Q: What does GGA-PBEsol give for SrSc2FeO6 (R-3, No. 148)?
A: The DOS near EF (about ±0.2 eV) is 0.558 states/eV per atom, the spin polarization near the Fermi level is -100 % and the largest local magnetic moment (spin contribution) is 1.707 μB.

Task: estimate the LDA (VWN) result for TaV2Ge2 (P4/mbm, No. 127) (ε_[100] = +2%, uniaxial).
Answer: DOS near EF (about ±0.2 eV) 0.766 states/eV per atom